V2Ag3Au5 (Amm2) by r²SCAN (remark: doubtful: the cell and its end members may not have kept one structure) -> alloy formation enthalpy from the I4/mmm parent compounds VAu₄ and VAg₄ -71.27 meV per atom